crystal & space group & system & theory & EA [eV] & expt. \\
\hline
δ-GaSe & P63mc & sheet, 1 layer & r²SCAN+rVV10 & 3.5 & GaSe (phase not stated): electron affinity 3.35 eV \\
Pb2CdSnSe4 (11-20) & No. 160 & d_slab = 10.5 Å & DFT-LDA & 4.4 & - \\
Cs2NiBr5 (100) & No. 107 & d_slab = 7.5 Å & r²SCAN+rVV10 & 5.6 & - \\
CdPbO3 (10-11) & No. 148 & d_slab = 9.3 Å & DFT-LDA & 6.4 & - \\
Hg3SSe2 (100) & No. 36 & d_slab = 6.4 Å & r2SCAN meta-GGA & 4.5 & - \\
In4AlAs5 & I-4 & (100) surface, 19.0 Å film & BEEF-vdW & 4.0 & - \\
GaAl4AsSb4 (11-20) & No. 160 & d_slab = 4.3 Å & vdW-DF-cx & 3.8 & - \\
vacancy-ordered double perovskite cesium tellurium chloride (111) & - & d_slab = 18.1 Å & r2SCAN meta-GGA & 3.2 & - \\